Calculated properties

LaPtBi (space group P63mc)
functional: DFT (PBEsol)
formation energy: -0.95 eV/atom

Hf$_2$Nb$_3$C$_2$N$_3$ (space group C2/m)
functional: r²SCAN+SOC
remark: doubtful: it includes the strain energy of another functional's geometry
formation energy: -1.24 eV/atom

W$_5$Ag$_2$(110) surface (space group C2/m), 13.1 Å film
functional: r2SCAN meta-GGA
vacuum work function: 4.56 eV

La$_3$Co$_3$Bi(0001) surface (space group P6$_3$/m), 10.6 Å film
functional: HISS
total magnetic moment per atom: 0.44 μ_B/atom

Pd5Al3 (space group Pbam), Cd substituting for Pd (next to 6 Al and 7 Pd), 5% Cd
functional: HSE06 hybrid DFT
mean density of states in a window of roughly ±0.4 eV centred on E$_F$: 0.280 states/eV per atom

Al$_6$AsSb$_5$ (space group C2), phosphorus on the antimony site (P$_{Sb}$) (site 2 of 3), 1 in 20
functional: BEEF-vdW
remark: doubtful: it includes the strain energy of another functional's geometry
substitutional energy: -0.63 eV

GaAl4PAs4 (space group Imm2), (100) surface, 8.0 Å film
functional: HSE12s+SOC
remark: doubtful: it includes the strain energy of another functional's geometry
E$_{surf}$: 0.83 J/m2

Zn$_8$S$_5$Te$_3$ (space group Cm), neutral tellurium vacancy (V$_{Te}$) (site 2 of 3), 32-atom cell, from the pure elements
functional: MS-B86bl
remark: doubtful: it includes the strain energy of another functional's geometry
E$_f$: 2.47 eV

Ba$_5$Ca, (10-10)-oriented film, about 13 Å thick ({11-20} on the underlying hexagonal axes), with Mg for the outermost Ba
functional: r2SCAN meta-GGA
vacuum work function: 3.08 eV

Al$_2$AsBi(110) surface (space group I-42d), 8.5 Å film
functional: DFT (PBEsol)
E$_{surf}$: 0.59 J/m2

BeTl$_2$SiTe$_4$(100) surface (space group I-42m), 8.3 Å film
functional: DFT (PBEsol)
ionisation energy: 5.32 eV

Ge4SSe3 (space group Cmc21), sheet, 2 layers
functional: rev-vdW-DF2
remark: doubtful
ionisation energy: 4.84 eV

In2Ga3As3Sb2 (space group Cm), Sn substituting for As (site 1 of 3), 1 in 9
functional: r²SCAN+D3(BJ)
calculated highest occupied to lowest unoccupied eigenvalue gap: 0.000 eV

Sn$_7$Ge$_2$Si$_5$ (space group Imm2), aluminum on the tin site (Al$_{Sn}$) (site 6 of 7), 1 in 14
functional: r²SCAN+SOC
remark: doubtful: it includes the strain energy of another functional's geometry
substitutional energy: -0.09 eV

TaV3Mn2Os2 (space group I4mm)
functional: DFT (PBEsol)
atomic volume: 13.1 Å^3/atom

YbSi3 (space group I4/mmm)
functional: r2SCAN meta-GGA
remark: doubtful
mean density of states in a window of roughly ±0.4 eV centred on E$_F$: 0.825 states/eV per atom

MgBeCd2Te4 (space group P1), P substituting for Te (site 1 of 4), 1 in 16
functional: WC
remark: doubtful: it includes the strain energy of another functional's geometry
substitutional energy: 1.35 eV

Co$_6$Al$_7$Ga (space group Pm)
functional: N12
mean density of states in a window of roughly ±0.4 eV centred on E$_F$: 0.690 states/eV per atom

Pt$_4$Ag$_5$ (space group I4/mmm), neutral antisite silver on the platinum sublattice (Ag$_{Pt}$), 27-atom cell, Ag-rich
functional: HSE06 hybrid DFT
remark: doubtful: it includes the strain energy of another functional's geometry
E$_f$: -0.15 eV

TlTaF$_6$(11-20) surface (space group R-3m), 11.6 Å film
functional: DFT (PBEsol)
calculated energy band gap: 5.20 eV

Fe$_2$PtNi(10-10) surface (space group R-3m), 6.0 Å film
functional: DFT (PBEsol)
mean density of states in a window of roughly ±0.2 eV centred on E$_F$: 1.051 states/eV per atom
spin polarization P close to the Fermi level: -59.63 %
maximum atom-resolved spin moment: 2.999 Bohr magnetons

Y2IrPd3Ga4 (space group P-4m2)
functional: r2SCAN meta-GGA
cell parameter a: 4.183 Å
cell parameter along the c axis: 10.37 Å

LaYS$_2$(11-20) surface (space group R-3m), 7.9 Å film
functional: BLYP
calculated energy band gap: 0.00 eV

Hg2Zn3Se3Te2 (space group R3m), (11-20) surface, 4.2 Å film
functional: AM05
ionisation energy: 5.44 eV